Computed values

HSE06@PBE run on CdCl2-type anhydrous magnesium chloride, (0001) biaxial strain, ε = +1% finished: calculated energy band gap = 6.81 eV; vs expt.: unstrained MgCl2 (R-3m): band gap 9.2 eV
r2SCAN run on Au2Bi2PNCl2 [R3m] finished: calculated energy band gap = 0.00 eV